Relaxed structures from a DFT study of C on O's site next to Zn on Al's site in Al2O3 (R-3c)

They can include metastable forms, forms that only their symmetry keeps from distorting, and reference structures, such as a clean host or a free molecule. Many lattices were held, and may come from another functional. Learned potentials proposed many of the starting structures, and made any amorphous part.

A supercell with the defect (31 Al, 1 C, 47 O and 1 Zn atoms, charge +1), relaxed in r2SCAN:
80
Lattice="4.7596 8.2438 0 9.5191 0 0 4.7596 -2.7479 -8.6642" pbc="T T T"
Al 9.604 0.015 -8.482
Al 14.179 -0.005 -8.506
Al 16.666 4.103 -8.431
Al 11.872 4.155 -8.398
O 7.988 -0.062 -7.747
O 10.446 -1.411 -7.61
O 12.591 -0.112 -7.584
O 10.266 1.511 -7.592
O 8.082 2.743 -7.598
O 12.868 2.731 -7.603
O 15.017 3.904 -7.579
O 10.231 4.044 -7.57
O 12.652 5.6 -7.632
O 17.386 5.589 -7.597
O 5.52 -1.166 -7.366
O 15.057 1.163 -7.252
Al 7.342 1.306 -6.799
Al 11.894 1.379 -6.734
Al 14.253 5.477 -6.745
Al 9.471 5.478 -6.649
Al 11.839 -1.403 -6.265
C 5.745 -0.037 -6.295
Al 9.536 2.759 -6.264
Al 14.278 2.744 -6.196
Zn 7.244 -1.319 -5.965
O 8.984 -1.508 -5.366
O 11.168 0.116 -5.419
O 8.579 1.322 -5.411
O 13.267 1.442 -5.384
O 6.436 2.54 -5.387
O 11.137 2.644 -5.405
O 8.759 4.169 -5.396
O 13.532 4.232 -5.416
O 10.88 5.431 -5.367
O 15.74 5.422 -5.442
O 3.881 -1.6 -5.348
Al 4.583 -0.044 -4.653
Al 7.135 4.113 -4.575
Al 11.879 4.129 -4.564
Al 9.56 -0.009 -4.547
Al 11.87 1.406 -4.091
Al 9.497 5.467 -4.058
Al 14.3 5.49 -4.08
Al 7.189 1.471 -4.001
O 3.275 0.018 -3.265
O 8.023 -0.003 -3.309
O 5.505 1.243 -3.33
O 5.699 4.106 -3.265
O 12.62 5.396 -3.26
O 10.245 6.996 -3.304
O 10.232 1.258 -3.24
O 7.905 2.892 -3.203
O 12.608 2.874 -3.242
O 10.438 4.12 -3.203
O 7.86 5.374 -3.206
O 15.017 6.989 -3.201
Al 4.756 2.749 -2.445
Al 9.557 2.748 -2.403
Al 7.142 6.888 -2.397
Al 11.892 6.871 -2.428
Al 4.777 0.023 -2.001
Al 9.538 -0.005 -1.898
Al 7.144 4.145 -1.912
Al 11.91 4.115 -1.912
O 4.084 1.495 -1.16
O 6.403 -0.137 -1.109
O 8.777 1.482 -1.085
O 6.252 2.741 -1.103
O 4.076 4.04 -1.141
O 6.427 5.636 -1.063
O 8.583 6.93 -1.137
O 13.343 6.872 -1.097
O 1.635 -0.055 -1.021
O 10.966 2.737 -1.04
O 8.815 4.043 -1.033
O 11.148 5.576 -1.048
Al 4.768 5.508 -0.258
Al 9.454 5.622 -0.327
Al 7.123 1.334 -0.237
Al 2.505 1.403 -0.214

A supercell with the defect (31 Al, 1 C, 47 O and 1 Zn atoms, charge +1), relaxed in HSE06:
80
Lattice="4.7596 8.2438 0 9.5191 0 0 4.7596 -2.7479 -8.6642" pbc="T T T"
Al 9.605 0.017 -8.482
Al 14.175 -0.006 -8.508
Al 16.666 4.102 -8.43
Al 11.871 4.157 -8.397
O 7.989 -0.063 -7.75
O 10.446 -1.412 -7.611
O 12.588 -0.112 -7.586
O 10.265 1.513 -7.592
O 8.082 2.742 -7.599
O 12.869 2.732 -7.603
O 15.017 3.902 -7.58
O 10.23 4.046 -7.57
O 12.65 5.601 -7.633
O 17.385 5.589 -7.597
O 5.514 -1.151 -7.349
O 15.057 1.15 -7.241
Al 7.345 1.302 -6.799
Al 11.895 1.38 -6.736
Al 14.252 5.477 -6.746
Al 9.468 5.478 -6.646
Al 11.837 -1.403 -6.264
C 5.737 -0.038 -6.311
Al 9.536 2.759 -6.263
Al 14.279 2.745 -6.193
Zn 7.243 -1.323 -5.959
O 8.986 -1.508 -5.365
O 11.169 0.116 -5.419
O 8.58 1.321 -5.412
O 13.265 1.445 -5.386
O 6.437 2.539 -5.388
O 11.136 2.644 -5.405
O 8.758 4.167 -5.396
O 13.531 4.233 -5.416
O 10.877 5.428 -5.364
O 15.74 5.421 -5.442
O 3.878 -1.603 -5.347
Al 4.585 -0.044 -4.663
Al 7.135 4.112 -4.577
Al 11.878 4.127 -4.565
Al 9.562 -0.008 -4.547
Al 11.871 1.406 -4.091
Al 9.498 5.467 -4.055
Al 14.301 5.49 -4.08
Al 7.188 1.471 -4.001
O 3.277 0.018 -3.269
O 8.023 -0.003 -3.31
O 5.506 1.244 -3.332
O 5.699 4.106 -3.265
O 12.62 5.396 -3.261
O 10.247 6.996 -3.305
O 10.233 1.258 -3.24
O 7.905 2.892 -3.203
O 12.607 2.875 -3.242
O 10.439 4.119 -3.202
O 7.861 5.373 -3.205
O 15.018 6.99 -3.2
Al 4.757 2.749 -2.447
Al 9.557 2.747 -2.406
Al 7.144 6.889 -2.4
Al 11.893 6.871 -2.429
Al 4.78 0.023 -2.005
Al 9.539 -0.006 -1.896
Al 7.144 4.146 -1.912
Al 11.91 4.115 -1.91
O 4.087 1.495 -1.164
O 6.404 -0.138 -1.11
O 8.776 1.481 -1.085
O 6.252 2.743 -1.102
O 4.076 4.041 -1.142
O 6.427 5.637 -1.063
O 8.583 6.933 -1.139
O 13.344 6.872 -1.098
O 1.636 -0.053 -1.02
O 10.965 2.735 -1.039
O 8.816 4.044 -1.033
O 11.148 5.576 -1.048
Al 4.768 5.508 -0.259
Al 9.453 5.624 -0.329
Al 7.122 1.333 -0.238
Al 2.511 1.403 -0.22

A supercell with the defect (31 Al, 1 C, 47 O and 1 Zn atoms, charge +1), relaxed in PBEsol:
80
Lattice="4.7596 8.2438 0 9.5191 0 0 4.7596 -2.7479 -8.6642" pbc="T T T"
Al 9.601 0.015 -8.481
Al 14.174 -0.002 -8.516
Al 16.667 4.106 -8.428
Al 11.876 4.154 -8.395
O 7.983 -0.059 -7.742
O 10.444 -1.413 -7.612
O 12.59 -0.113 -7.588
O 10.266 1.512 -7.592
O 8.085 2.748 -7.597
O 12.873 2.728 -7.603
O 15.018 3.902 -7.577
O 10.232 4.043 -7.571
O 12.642 5.604 -7.625
O 17.389 5.592 -7.598
O 5.519 -1.16 -7.369
O 15.057 1.15 -7.246
Al 7.344 1.312 -6.794
Al 11.897 1.379 -6.736
Al 9.477 5.48 -6.653
Al 14.242 5.479 -6.75
Al 11.839 -1.405 -6.266
C 5.728 -0.055 -6.316
Al 9.541 2.759 -6.263
Al 14.281 2.744 -6.195
Zn 7.237 -1.273 -5.909
O 8.983 -1.507 -5.371
O 11.174 0.117 -5.42
O 8.588 1.326 -5.406
O 13.271 1.444 -5.383
O 6.443 2.532 -5.397
O 11.143 2.645 -5.406
O 8.768 4.171 -5.395
O 13.534 4.233 -5.416
O 10.889 5.445 -5.373
O 15.736 5.42 -5.445
O 3.879 -1.607 -5.345
Al 4.592 -0.046 -4.66
Al 7.139 4.111 -4.579
Al 11.882 4.133 -4.569
Al 9.567 -0.008 -4.548
Al 11.875 1.406 -4.088
Al 9.497 5.467 -4.057
Al 14.303 5.487 -4.08
Al 7.19 1.463 -4.003
O 3.278 0.018 -3.265
O 8.028 -0.008 -3.309
O 5.505 1.239 -3.335
O 5.702 4.102 -3.268
O 12.623 5.394 -3.261
O 10.247 6.996 -3.305
O 10.234 1.256 -3.241
O 7.905 2.894 -3.209
O 12.609 2.875 -3.241
O 10.444 4.121 -3.208
O 7.859 5.373 -3.207
O 15.017 6.988 -3.204
Al 4.759 2.745 -2.447
Al 9.558 2.748 -2.412
Al 7.142 6.89 -2.398
Al 11.892 6.866 -2.428
Al 4.776 0.023 -1.998
Al 9.537 -0.007 -1.898
Al 7.143 4.145 -1.914
Al 11.914 4.11 -1.909
O 4.081 1.496 -1.156
O 6.403 -0.141 -1.109
O 8.773 1.483 -1.093
O 6.251 2.739 -1.108
O 4.081 4.039 -1.141
O 6.429 5.636 -1.064
O 8.581 6.933 -1.133
O 13.342 6.871 -1.098
O 1.633 -0.056 -1.02
O 10.962 2.736 -1.04
O 8.816 4.045 -1.042
O 11.152 5.574 -1.048
Al 4.77 5.509 -0.259
Al 9.457 5.619 -0.329
Al 7.121 1.334 -0.242
Al 2.496 1.402 -0.2

A supercell with the defect (31 Al, 1 C, 47 O and 1 Zn atoms, charge +1), relaxed in RPBE:
80
Lattice="4.7596 8.2438 0 9.5191 0 0 4.7596 -2.7479 -8.6642" pbc="T T T"
Al 9.602 0.014 -8.48
Al 14.176 -0.004 -8.517
Al 16.666 4.106 -8.428
Al 11.877 4.154 -8.394
O 7.987 -0.058 -7.736
O 10.442 -1.414 -7.614
O 12.592 -0.11 -7.588
O 10.268 1.508 -7.592
O 8.08 2.748 -7.598
O 12.868 2.73 -7.602
O 15.02 3.908 -7.577
O 10.233 4.047 -7.572
O 12.645 5.598 -7.624
O 17.393 5.589 -7.6
O 5.528 -1.166 -7.377
O 15.056 1.166 -7.262
Al 7.341 1.313 -6.794
Al 14.241 5.48 -6.752
Al 11.897 1.379 -6.736
Al 9.48 5.481 -6.655
Al 11.839 -1.406 -6.267
C 5.726 -0.041 -6.312
Al 9.54 2.758 -6.263
Al 14.28 2.749 -6.195
Zn 7.232 -1.256 -5.879
O 8.994 -1.503 -5.373
O 11.174 0.114 -5.42
O 8.59 1.325 -5.408
O 13.274 1.448 -5.382
O 6.44 2.536 -5.398
O 11.139 2.648 -5.405
O 8.764 4.167 -5.396
O 13.532 4.231 -5.415
O 10.89 5.438 -5.373
O 15.743 5.418 -5.445
O 3.88 -1.601 -5.347
Al 4.59 -0.043 -4.66
Al 7.139 4.109 -4.579
Al 11.883 4.131 -4.567
Al 9.571 -0.006 -4.547
Al 11.875 1.407 -4.087
Al 9.497 5.466 -4.058
Al 14.305 5.487 -4.08
Al 7.189 1.462 -4.007
O 3.274 0.018 -3.264
O 8.02 -0.011 -3.316
O 5.505 1.241 -3.338
O 5.698 4.101 -3.268
O 12.626 5.398 -3.262
O 10.252 6.995 -3.311
O 10.236 1.258 -3.24
O 7.907 2.888 -3.21
O 12.611 2.872 -3.239
O 10.44 4.122 -3.206
O 7.861 5.376 -3.207
O 15.02 6.984 -3.202
Al 4.758 2.744 -2.446
Al 9.558 2.747 -2.411
Al 7.144 6.889 -2.396
Al 11.892 6.866 -2.427
Al 4.775 0.023 -1.998
Al 9.54 -0.008 -1.896
Al 7.143 4.145 -1.914
Al 11.913 4.109 -1.907
O 4.078 1.492 -1.155
O 6.401 -0.138 -1.11
O 8.772 1.477 -1.094
O 6.255 2.738 -1.108
O 4.078 4.043 -1.141
O 6.428 5.632 -1.063
O 8.588 6.93 -1.135
O 13.346 6.871 -1.099
O 1.632 -0.052 -1.017
O 10.967 2.735 -1.038
O 8.813 4.046 -1.041
O 11.149 5.569 -1.046
Al 4.77 5.509 -0.259
Al 9.458 5.617 -0.325
Al 7.122 1.333 -0.242
Al 2.495 1.4 -0.19
